Calculated properties

Formula & Symmetry & Method & Result & measured \\
\hline
La3Pd4Ge4 & Immm & r2SCAN & theoretical density 8.30 g cm⁻³; signed distance to the hull of all other phases (positive above) 61 meV/atom; cohesive energy E_c 4.88 eV/atom; density of states at the Fermi level 0.54 per eV per atom & - \\
Sr4Cu2O7 & P21/c & r2SCAN+U+rVV10 & theoretical density 5.50 g cm⁻³; signed distance to the hull of all other phases (positive above) -6 meV/atom & - \\
SrAu3Ge & P4/nmm & r2SCAN & theoretical density 11.27 g cm⁻³; signed distance to the hull of all other phases (positive above) -20 meV/atom; cohesive energy E_c 3.74 eV/atom; density of states at the Fermi level 0.43 per eV per atom & - \\
rock salt titanium carbide & Fm-3m & PBEsol & theoretical density 5.03 g cm⁻³; signed distance to the hull of all other phases (positive above) -43 meV/atom; density of states at the Fermi level 0.14 per eV per atom & density = 4.93 g/cm³ (face-centred cubic, 298 K) \\
K5Sc3F14 & P4/mnc & r2SCAN & theoretical density 2.75 g cm⁻³; signed distance to the hull of all other phases (positive above) 4 meV/atom; cohesive energy E_c 5.05 eV/atom & - \\
diiron nitride & P-1 & r2SCAN & theoretical density 6.81 g cm⁻³; signed distance to the hull of all other phases (positive above) 88 meV/atom; cohesive energy E_c 4.73 eV/atom; density of states at the Fermi level 0.47 per eV per atom & Fe2N (phase not stated): density = 7.08 g/cm³ (X-ray density) \\
Fe11O12 & P-1 & HSE06 & theoretical density 5.73 g cm⁻³; signed distance to the hull of all other phases (positive above) 31 meV/atom & - \\
GaCr3S6 & P3m1 & r2SCAN & theoretical density 3.76 g cm⁻³; signed distance to the hull of all other phases (positive above) 5 meV/atom; cohesive energy E_c 4.09 eV/atom; density of states at the Fermi level 0.06 per eV per atom & - \\
IrAg8 & I4/mmm & r2SCAN & theoretical density 11.57 g cm⁻³; signed distance to the hull of all other phases (positive above) 165 meV/atom; cohesive energy E_c 3.18 eV/atom; density of states at the Fermi level 0.35 per eV per atom & - \\
ZrRhGa5 & P4/mmm & r2SCAN & theoretical density 7.66 g cm⁻³; signed distance to the hull of all other phases (positive above) -7 meV/atom; cohesive energy E_c 4.17 eV/atom; density of states at the Fermi level 0.31 per eV per atom & - \\
AgMgGaSe3 & Cm & r2SCAN & theoretical density 4.78 g cm⁻³; signed distance to the hull of all other phases (positive above) 29 meV/atom; cohesive energy E_c 3.32 eV/atom & - \\
Ga2AlAsS3 & Cm & r2SCAN+rVV10 & theoretical density 3.62 g cm⁻³; signed distance to the hull of all other phases (positive above) 64 meV/atom; cohesive energy E_c 3.96 eV/atom & - \\
Zr3RuO & Cmcm & r2SCAN & theoretical density 7.73 g cm⁻³; signed distance to the hull of all other phases (positive above) 50 meV/atom; cohesive energy E_c 6.67 eV/atom; density of states at the Fermi level 0.49 per eV per atom & - \\
PrCrB4 & Pbam & r2SCAN & theoretical density 6.10 g cm⁻³; signed distance to the hull of all other phases (positive above) -6 meV/atom; density of states at the Fermi level 0.06 per eV per atom & - \\
SrAl2Ge2O8 & P-3 & r2SCAN & theoretical density 3.63 g cm⁻³; signed distance to the hull of all other phases (positive above) 12 meV/atom; cohesive energy E_c 5.70 eV/atom & - \\
aluminum selenide & Cc & r2SCAN & theoretical density 3.81 g cm⁻³; signed distance to the hull of all other phases (positive above) -44 meV/atom; cohesive energy E_c 3.96 eV/atom & density = 3.91 g/cm³ (monoclinic); Al2Se3 (phase not stated): cohesive energy = 3.93 eV per atom (heats of formation) \\